Computed values

N at the (310)[001] Σ5 STGB of bcc W, 1.26 at/nm² of solute
functional: RPBE
remark: the same calculation in r2SCAN missed its lab check
solute segregation energy from its most stable site in bulk W to the most favourable segregation site (negative for exothermic segregation): -2.27 eV